First-principles data

Crystal & Symmetry & Case & Theory & Remark & Result \\
\hline
gaseous PI & - & name: phosphorus monoiodide & B2GP-PLYP-D3(BJ)//ωB97X-D3(BJ) & not checked against measurements & vertical ionisation energy (VIE) 8.61 eV; adiabatic ionization potential 8.57 eV; vertical electron affinity (VEA) 1.23 eV; adiabatic electron affinity 1.36 eV; vertical detachment energy (VDE) of the anion 1.39 eV \\
hydroxylated α-Al$_{2}$O$_{3}$(0001) surface with 5.1 terminal and 5.1 bridging OH groups per nm² & - & band of the bend of OH bonded to three Al (the lower in wavenumber of 2 such; 7 modes per cell), 1.4 nm² cell & r2SCAN+rVV10 & such values missed their lab check in r2SCAN+rVV10 & intensity-weighted band centre (harmonic) 695 cm-1; harmonic band position after H → D exchange 564 cm-1 \\
wurtzite GaN & P63mc & interstitial N next to interstitial N, charge +1, spin 1/2, about C1 symmetry, nucleus: Ga with 4 N at 1.85 to 2.01 Å and 2 Ga at 2.72 to 2.73 Å, 1.85 Å from the atom with the most spin & HSE06 & - & site spin magnetisation (Voronoi-cell integration) 0.007 electrons; s-projected spin magnetization within the atom's PAW sphere 0.002 electrons; d-projected spin magnetization within the atom's PAW sphere 0.006 electrons \\
one Al atom on free-standing graphene with a trivacancy & - & - & HSE06+rVV10 on r2SCAN+rVV10 geometries & not checked against measurements; leaving the opening costs more & cross-layer diffusion barrier starting at the landing site 0.04 eV \\
CCN(ads) on Ru(0001) & - & - & rev-vdW-DF2 & this method missed its lab check & E$_{f}$ [CH$_{4}$(g)/NH$_{3}$(g)/H$_{2}$(g) reference] 3.51 eV \\
O in place of one Co atom 2.1 Å below the Al/Co-terminated CoAl(110) surface & - & O relaxes off the site & r2SCAN+rVV10 on rescaled rev-vdW-DF2 geometries & the same calculation in rev-vdW-DF2 missed its lab check on pure metals; the slab may have a lower magnetic state; metastable, as the impurity lies over 1 eV lower away from the site & substitutional incorporation energy of O from H$_{2}$O gas, with H$_{2}$ released and the displaced Co placed in ferromagnetic solid Co 1.45 eV; ΔE$_{seg}$ (this site minus the equivalent site at 4.1 Å depth) -0.36 eV \\
WS$_{2}$/CuInP$_{2}$Se$_{6}$ heterostructure (monolayer on polar monolayer) & - & 2×2 on 1×1 cells, the polar layer strained to fit, the polar layer's dipole away from WS2, which lies on its side without the Cu & r2SCAN+rVV10 & not checked against measurements & binding energy between the layers 16.36 meV Å⁻²; interlayer spacing d (between the facing atomic planes) 3.420 Å; voltage of the top-side vacuum with respect to the bottom-side vacuum -0.410 V; electron transfer to WS$_{2}$ from the polar layer 1.42 ×10¹² cm⁻² \\
clean ($\bar{1}$11)-oriented monoclinic HfO$_{2}$ surface & - & C atom (in C4H12NSi; bonded to 3 H and Si; one of 2 alike) of reacted SiMe2(NMe2)2 (split into C4H12NSi (on Hf and O) and C2H6N (on Hf)), coverage 0.76 per nm² & PBEsol ΔSCF on r2SCAN+rVV10 geometries & its lab check passed, but had no case like this; other products may be lower & C 1s core ionization energy (relative to the vacuum level of the surface with no adsorbate, calibrated using one experimental peak) 289.93 eV \\
the gas-phase dissociative electron attachment e⁻ + SnFBr3 → SnFBr2 + Br⁻ & - & - & r2SCAN-D4//ωB97X-D3(BJ) & not checked against measurements & thermochemical threshold at 0 K -0.39 eV \\
SiI adsorbed on Ni-terminated δ-Ni2Si(100) (axes b < a < c) & - & - & r2SCAN+rVV10//rev-vdW-DF2 & the same calculation in rev-vdW-DF2 missed its lab check; a bond is so stretched that an adsorbate may be little more than its pieces & E$_{f}$ [SiH$_{4}$(g)/HI(g)/H$_{2}$(g) reference] -2.23 eV \\
(101) facet of SiO$_{2}$ (α-cristobalite) terminated by NH$_{2}$ at an areal density of 4.9 nm⁻² & - & band of the symmetric N-H stretch of NH2 bonded to Hf and Si (one mode per cell) at the reacting site after the step N-H* + HfCl4 → N-HfCl3* + HCl, 1.6 nm² cell & HSE06-D3(BJ) & such values missed their lab check in r2SCAN+rVV10; one of several forms of this termination; the product may have lower forms & vibrational frequency in the harmonic approximation 3427 cm-1 \\
dissociative ionization of gaseous SiH$_{2}$FCl into SiH$_{2}$F + Cl⁺ + 2 e⁻ by electron impact & - & - & r2SCAN-D4//ωB97X-D3(BJ) & not checked against measurements & thermochemical threshold at 0 K 17.82 eV \\
(111) face of platinum with one silicon atom incorporated substitutionally in its first atomic layer & - & - & RPBE on rescaled rev-vdW-DF2 geometries & the same calculation in rev-vdW-DF2 missed its lab check on pure metals & formation energy of substitutional Si on the Pt site (referenced to the elemental solids) -1.42 eV; ΔE$_{seg}$ (this site minus the equivalent site at 4.6 Å depth) -0.08 eV \\
monoclinic indium gallium zinc oxide InGaZnO$_{4}$ & P2/m, monoclinic & $\mathrm{Zn_{Ga}}$, with its cations ordered, in its lowest form at each charge & HSEsol & not checked against measurements & relaxation volume for q = +1, E$_{F}$ at the VBM 1.8 Å3; relaxation volume in charge state +1 with the Fermi level at the conduction band minimum 5.5 Å3 \\
Ge dangling bond with two Ge and one Si back-bond near the SiO$_{2}$/Si$_{0.25}$Ge$_{0.75}$(001) interface, the Si$_{0.25}$Ge$_{0.75}$ relaxed & - & 0.5 Å into the Si0.25Ge0.75 from interface 2, total charge +1, reaction: Ge-H + H on an anion → bare Ge + H2 & r2SCAN + harmonic transition-state theory & one path at one site in one model; only H's modes are counted; no tunnelling; the same calculation in HSE06 missed its lab check & forward H/D kinetic isotope effect at 125 °C 4.0; forward H/D kinetic isotope effect at 400 °C 2.4; reverse H/D kinetic isotope effect at 125 °C 2.2; reverse H/D kinetic isotope effect at 400 °C 2.0 \\
product complex (PC) for Rh(CH$_{2}$CHCH$_{2}$)$_{3}$ + CH$_{3}$OH → Rh(CH$_{2}$CHCH$_{2}$)$_{2}$(CH$_{3}$O) + CH$_{3}$CHCH$_{2}$ (protolysis, gas phase) & - & singlet & r2SCAN-D4//ωB97X-D3(BJ) & not checked against measurements & H(298 K) − ΣH(free reactants, 298 K) 4.7 kJ/mol \\
α-SnO & - & $\mathrm{Sr_{Sn}}$, with the pure elements as reservoirs & rev-vdW-DF2 with HSE06 band edges & an unsure finite-size correction; not checked against measurements & formation energy ΔE$_{f}$ with the Fermi level at the center of the bandgap -2.70 eV; lowest-formation-energy charge state at midgap 0.00 e \\
short-circuited SrMoO$_{3}$/KNbO$_{3}$/SrMoO$_{3}$ (001) capacitor with a tetragonal P4mm film and MoO$_{2}$-terminated electrodes & - & 17 cation planes thick, ending in KO, cubic perovskite SrMoO3 strained to fit the film, abrupt single-domain model & r2SCAN+rVV10 & not checked against measurements & minimum principal strain of the electrode matched to the film (tensile positive) -0.3 %; principal strain ε$_{max}$ of the electrode constrained to the film lattice (negative if compressive) -0.3 % \\
removal of one neutral chlorine atom from ScCl$_{3}$(PH$_{3}$)⁺ in vacuum to leave ScCl$_{2}$(PH$_{3}$)⁺ & - & - & ωB97M-V//ωB97X-D3(BJ) & not checked against measurements & energy of dissociation at 0 K 1.52 eV \\
SiH$_{3}$OC(CF$_{3}$)(CHC(CF$_{3}$)(O)) on Cu(111) & - & - & rev-vdW-DF2 & - & change in zero-point vibrational energy (ZPVE) upon adsorption -0.07 eV; q$_{Bader}$(ads) -1.02 e; work function change upon adsorption at one adsorbate per 1.41 nm² -0.02 eV; highest unscaled harmonic adsorbate frequency ω$_{max}$ 3086 cm-1 \\
(Mg, La) co-substituted perovskite SrHfO$_{3}$ (1 Mg on Hf sites and 2 La on Sr sites per 8 formula units) & - & lowest arrangement found, stress-free, space group P1 & DD-PBE0 on r2SCAN+rVV10 geometries & not checked against measurements & calculated VBM–CBM gap 6.24 eV \\
a-SiBCN (8 at.% H, Si$_{28}$B$_{24}$N$_{54}$C$_{8}$H$_{10}$ supercell) & - & reaction B-C + H2O → B-OH + H-C of one molecule with one B-C bond, at one 1.6 Å bond picked as typical, with the attacked B bonded to 2 N and 1 C, and the leaving C to 4 B at angles of 108°, 118° and 119° to the bond & transition-state theory on r2SCAN+rVV10 & not checked against measurements; the glass is a bond-switching model; this glass's gap and easiest reactions may be those of defects; no tunnelling or back reaction & log10 of the reaction rate constant k in s⁻¹ at 400 °C, starting from the molecular precursor state beside the bond 0.8; log10 of the rate in s⁻¹, normalized per bond, at the equilibrium gas loading for 1 bar and 400 °C -3.3; log10 of the reaction rate constant k in s⁻¹ at 900 °C, starting from the molecular precursor state beside the bond 5.8; log10 of the rate in s⁻¹, normalized per bond, at the equilibrium gas loading for 1 bar and 900 °C 0.3 \\
gas-phase reaction SnH(NMe2)3 → SnH(NMe2)2 + NMe2 & - & - & a collision-limit estimate on r2SCAN-D4//PBE0-D3(BJ) & not checked against measurements & upper limit of log10 k∞ (k∞ in s⁻¹) at 200 °C -1.7; upper limit of log10 k∞ (k∞ in s⁻¹) at 300 °C 2.2; upper limit of log10 k∞ (k∞ in s⁻¹) at 400 °C 4.9 \\
4H-SiC & - & diffusion of Si-site Bi via Si vacancies, path: the lowest for long-range travel within one plane, charge +1 & PBEsol & a rival form or path lies close; the supercell may bias an open shell's anisotropy; not checked against measurements & dE_m/dε for in-plane biaxial strain, (001) plane (ε > 0 in tension) -311 meV/%; smallest signed change in migration barrier per unit tensile strain over all orientations, uniaxial stress along [100] -183 meV/%; maximum strain derivative of the migration barrier over orientations, uniaxial stress along [100] (tensile strain positive) -23 meV/% \\
loss of H⁺ from C$_{2}$H$_{3}$N$_{3}$ to give C$_{2}$H$_{2}$N$_{3}$⁻ in water & - & ligand, in any protonation state: 1,2,3-triazole & DLPNO-CCSD(T)/CBS//B3LYP-D4 plus ωB97M-V/SMD solvation with no outer waters and a literature proton hydration energy & the same calculation in ωB97M-V/SMD missed its lab check; the method's mean absolute error on like measurements is 3.2 log units & pKa value at 25 °C 12.8 \\
a single Cu adatom on Co(0001) with Si in a quarter of its top layer & - & - & RPBE & the same calculation in r2SCAN+rVV10 missed its lab check on metal adatoms; the added element's arrangement is assumed & adsorption energy relative to the free atom (negative = bound) -2.368 eV \\
an isolated pair of neutral B and N atoms & - & lowest electronic state found, classical scattering by the repulsive part of the potential, by centre-of-mass energy & scalar-relativistic CCSD(T) & not checked against measurements; less sure, as one determinant describes the pair poorly & momentum-transfer cross section at 1000 eV 0.175 Å²; momentum-transfer cross section at 3000 eV 0.0551 Å² \\
amorphous organosilicate dielectric (SiCOH) averaging 0.67 methyl groups per silicon atom (simulated as Si$_{27}$C$_{18}$O$_{45}$H$_{54}$) & - & reaction Si-CH3 + HBr → Si-Br + CH4 of one molecule with one Si-CH3 bond, at one 1.85 Å bond picked for a low transition state, with the attacked Si bonded to 3 O and 1 C, and the leaving C to 3 H and 1 Si at angles of 110°, 111° and 112° to the bond, before the molecule comes & r2SCAN+rVV10 & the glass is a bond-switching model & net charge on the attacked Si by Bader partitioning 3.15 e; Bader charge on the leaving C atom -0.74 e \\
bare wurtzite ZnO(10-10) & - & reaction MoO2Cl2 → MoO2Cl* + Cl* (dissociative adsorption), 1.34 nm² cell & rev-vdW-DF2//r2SCAN+rVV10 & r2SCAN+rVV10 missed its lab check on barriers; a lower path may exist & ΔE‡ (from the adsorbed state) 0.23 eV; apparent barrier referenced to separated reactants -1.77 eV; reverse activation barrier E$_{a}$(rev) 0.87 eV \\
Y$_{3}$Al$_{5}$O$_{12}$ garnet & - & $\mathrm{B_{i}}$ & HSE06 & a lower state may be missing; a further charge may be stable; this method missed its lab check & most positive thermodynamically stable charge state 3 e; lowest stable defect charge state -1 e \\
perovskite SrTiO3 with 1 La for Sr and 1 Al for Ti in 4 formula units & - & lowest arrangement found, (111) film at 0% biaxial strain, space group P1 & DD-PBE0 on r2SCAN+rVV10 geometries & not checked against measurements; for one orientation of the dopants & calculated VBM–CBM gap 3.57 eV \\
amorphous In-Zn-O with In:Zn = 1:5 & - & O atom (bonded to 3 In and 1 Zn at 2.14 to 2.26 Å), defect-free, quenched sample 2 & r2SCAN & such values missed their lab check; a learned potential made the glass & ¹⁷O QCC (C_Q) 3.30 MHz; quadrupole asymmetry parameter η 0.67 \\